First-principles data

Compound & Case & Method & Shortest bond length from Cr to water [Å] & Longest bond length from Cr to water [Å] \\
\hline
aqueous [Cr(H2O)6]³⁺ & octahedral, quartet & B3LYP-D4/C-PCM with no outer waters & 1.988 & 1.996 \\